bare, unpassivated (0001) surface of the α polymorph of Al₂O₃, P atom (bonded to 3 Cl, and to Al of the surface) of intact adsorbed PCl3, coverage 0.73 × 10¹⁴ cm⁻² | HSE06 ΔSCF on r²SCAN+rVV10 geometries (remark: its lab check passed, but had no case like this; at best metastable, as a reacted form is lower; less sure, as electrons probably drifted into a level that the hole pulls down) | core-level P 2p3/2 binding energy (from the vacuum level of the adsorbate-free surface, calibrated to one measured line): 139.76 eV
clean c-TaN(100) with a distorted structure, P atom (bonded to N and 2 Ta of the surface) of reacted PCl3 (split into P (on N and Ta) and 3 × Cl (on Ta)), coverage 0.65 × 10¹⁴ cm⁻² | PBEsol ΔSCF on r²SCAN+rVV10 geometries (remark: its lab check passed, but had no case like this; the thin slab distorts; the surface is metastable, as it has a lower form; the slab is probably too thin, so it may be 0.4 eV off; other products may be lower) | core-level P 2p3/2 binding energy (from the Fermi level, calibrated to one measured line): 129.13 eV
bare InP(110), surface P atom (bonded to H and 3 In; 0.4 Å below the adsorbate-free surface's top heavy atom) beside the adsorbed product of the step H2S → SH* + H* (H2S dissociates at a bond to H), coverage 0.68 per nm² | HSE06 ΔSCF on r²SCAN+rVV10 geometries (remark: its lab check passed, but had no case like this; the product may have lower forms) | core-level P 2p3/2 binding energy (from the vacuum level of the adsorbate-free surface, calibrated to one measured line): 134.06 eV | core-level P 2p3/2 binding-energy shift (relative to the substrate's own line): 0.72 eV
uncovered (0001) face of cobalt, P atom (bonded to 3 Co of the surface) of reacted PCl3 (split into P (on Co) and 3 × Cl (on Co)), coverage 1.19 × 10¹⁴ cm⁻² | RPBE ΔSCF on r²SCAN+rVV10 geometries (remark: its lab check passed, but had no case like this; other products may be lower) | core-level P 2p3/2 binding energy (from the Fermi level, calibrated to one measured line): 128.02 eV